{"compound": "BaSr₂TiO₅", "space_group": "Immm", "method": "r²SCAN", "ΔE_f [eV per atom]": -3.21}
{"compound": "Ca₂PdGe", "space_group": "Amm2", "method": "r²SCAN", "⟨q_Bader⟩(Ca) [e]": 1.36, "⟨q_Bader⟩(Pd) [e]": -1.43, "⟨q_Bader⟩(Ge) [e]": -1.29}
{"compound": "NaBN₂H₆", "space_group": "P2₁/c", "method": "r²SCAN shifted to the HSE06 gap", "threshold energy for direct absorption of 1 per micrometer [eV]": 5.88, "calculated E_onset − E_g [eV]": 0.03, "threshold energy for direct absorption of 10 per micrometer [eV]": 6.51, "direct contribution to the absorption coefficient at 589 nm [per μm]": 0.00, "ideal solar cell efficiency for a 0.5 μm thick absorber with direct absorption only [%]": 0.0}
{"compound": "Zr₂Ni₂Cu₂InAl", "space_group": "P4̄m2", "method": "r²SCAN", "ΔE_f [eV per atom]": -0.45}
{"compound": "Ba₂MgAl₂", "space_group": "C2/m", "method": "r²SCAN", "mean ε2 over 800–2500 nm (interband only, no Drude term)": 26}
{"compound": "Pt₂HfGa", "space_group": "Fm3̄m", "method": "r²SCAN", "imaginary dielectric function ε_2 (interband only) at 0.5 eV": 89, "imaginary dielectric function ε_2 (interband only) at 0.75 eV": 62, "imaginary dielectric function ε_2 (interband only) at 1 eV": 34, "imaginary dielectric function ε_2 (interband only) at 1.25 eV": 19, "imaginary dielectric function ε_2 (interband only) at 1.5 eV": 11, "imaginary dielectric function ε_2 (interband only) at 2 eV": 7.1}
{"compound": "Mg₅Zn₄", "space_group": "P6₃/mcm", "method": "r²SCAN", "ΔE_f [eV per atom]": -0.03}
{"compound": "TlPbGaS3", "space_group": "Cmcm", "method": "r²SCAN+rVV10", "ΔE_f [eV per atom]": -0.64}
{"compound": "Rb₃IrO₄", "space_group": "I4/mmm", "method": "r²SCAN", "calculated minimum direct band gap [eV]": 0.56, "calculated band-gap energy (incl. SOC) [eV]": 0.45}
{"compound": "La2CuIn2", "space_group": "C2/m", "method": "r²SCAN", "width of the hyperbolic frequency range [eV]": 0.00, "mean ε2 over 800–2500 nm (interband only, no Drude term)": 32}
{"compound": "Zr3Ni6Ga2", "space_group": "Im-3m", "method": "r²SCAN", "gallium 4p occupation number per atom": 2.7, "band center ε_4p − E_F of occupied Ga states [eV]": -3.46}
{"compound": "La₈CoIr₃", "space_group": "R3̄m", "method": "r²SCAN+rVV10", "V/N [Å^3/atom]": 30.6}